According to rev-vdW-DF2, AlHF adsorbed on the Al-terminated RuAl(100) surface has a shortest bond from adsorbate Al to surface Al of 2.71 Å, a shortest Al–Ru bond length between adsorbate and surface of 3.07 Å, a shortest F–Al bond length between adsorbate and surface of 1.86 Å, a shortest H–Al bond length between adsorbate and surface of 1.76 Å, an Al-F bond length of the adsorbed species of 1.90 Å and an Al-H bond length of the adsorbed species of 1.75 Å.
According to rev-vdW-DF2, AlH2 adsorbed on Al/Sc-terminated Al3Sc(111) (remark: some starts fell apart, so it may be short-lived) has a shortest bond from adsorbate Al to surface Al of 2.70 Å, a shortest Al–Sc bond length between adsorbate and surface of 2.71 Å, a shortest H–Sc bond length between adsorbate and surface of 2.03 Å and a longest Al-H bond length in the adsorbate of 1.68 Å.